Computed values

crystal & symmetry & functional & result \\
\hline
BaZnSi & #187 & DFT-r2SCAN & abs(C_Q) for Zn 35.1 MHz; highest ν_NQR(Zn) 10.5 MHz; principal EFG component V_zz at the Si site -0.53 ×10²¹ V/m²; Si-site field-gradient asymmetry parameter 0.00 \\
PdCu8 & #139 & DFT-r2SCAN & heat of formation 0.0 eV atom⁻¹ \\
KYbS2 & R-3m & DFT-r2SCAN & Re(ε) at 633 nm 3.7; imaginary part of the dielectric constant at a wavelength of 633 nm 0.95 \\
Y2Co14Ga3 & #160 & DFT-r2SCAN & principal EFG component V_zz at the Ga site -6.17 ×10²¹ V/m²; Ga-site field-gradient asymmetry parameter 0.22; abs(C_Q) for Ga 25.5 MHz; highest ν_NQR(Ga) 12.8 MHz \\